crystal & space group & system & method & remark & isotropic ¹⁷O hyperfine coupling a [MHz] & axial ¹⁷O hyperfine coupling b (A∥ = a + 2b) [MHz] & quadrupole coupling eQVzz/h of ¹⁷O [MHz] & net spin on the atom (in its Voronoi cell) [electrons] \\
\hline
HfO2 & Pca21 & Ti on Hf's site, charge -1, spin 1/2, about C1 symmetry, nucleus: O with 1 Ti at 2.03 Å and 2 Hf at 2.10 Å, 2.03 Å from the atom with the most spin & PBEsol on HSE06 geometries & the electron may be partly the host's own & 4.72 & -1.33 & 1.65 & 0.013 \\